Computed values

When delafossite CuAlO2 (R-3m) (+2% uniaxial strain along [0001], other dimensions held) is calculated with hybrid DFT (HSE06), the computed direct band gap is 4.032 eV, the strain energy is 6.246 meV atom⁻¹ and the uniaxial tensile stress (negative in compression) is 11.06 GPa.